| compound | system | functional | ¹⁷O isotropic hyperfine coupling constant [MHz] | ¹⁷O anisotropic hfi parameter (A∥ − a)/2 [MHz] | ¹⁷O NQCC [MHz] | EFG asymmetry parameter η | N↑ − N↓ in the atom's Voronoi cell [electrons] | atomic s spin population ρ_s (PAW sphere) [electrons] |
|---|---|---|---|---|---|---|---|---|
| baddeleyite-type HfO2 | C–Mg complex (C_O–Mg_Hf), charge +1, spin 1/2, on the O site with 3 Hf at a mean 2.08 Å, about C1 symmetry, nucleus: O with 3 Hf at 2.08 to 2.23 Å and 1 Mg at 2.10 Å, 3.12 Å from the atom with the most spin | HSE06 hybrid DFT | -13.7 | -3.29 | 1.47 | 0.06 | 0.024 | 0.002 |
| corundum (Al2O3) | Mg–Y complex (Mg_Al–Y_Al), charge 0, spin 1/2, about C1 symmetry, nucleus: O with 4 Al at 1.86 to 1.99 Å, 2.55 Å from the atom with the most spin | HSE06 hybrid DFT | -6.50 | -8.44 | 1.90 | 0.65 | 0.046 | 0.001 |